Co₂Si (dicobalt silicide) [P6̄2m, no. 189] by DFT-r2SCAN → net moment 0.7 μB per atom
Hg2 Se3 Zn1 [Cc, no. 9] by r2SCAN+rVV10 → net moment 0.0 μB per atom